DFT results

With HSE06 on r2SCAN geometries, we obtain for an O atom (bonded to 2 In and 1 Ga at 1.79 to 2.10 Å) in amorphous InGaZnO4 of low density (5.53 g/cm³) (defect-free, quenched sample 1) (remark: such values missed their lab check; a learned potential made the glass) a quadrupole coupling C_Q of ¹⁷O of 4.77 MHz.